Computed values

Ni2VTiSi3Ge [No. 12]
functional: DFT (LDA)
remark: doubtful: it includes the strain energy of another functional's geometry
energy of mixing from TiVNi2Si4 and TiVNi2Ge4 in the I4/mmm structure: 15.94 meV/atom

TiVNi2Si2Ge2 [Fmmm]
functional: DFT-r2SCAN
remark: doubtful: the cell and its end members may not have kept one structure
energy of mixing from TiVNi2Si4 and TiVNi2Ge4 in the I4/mmm structure: 20.55 meV/atom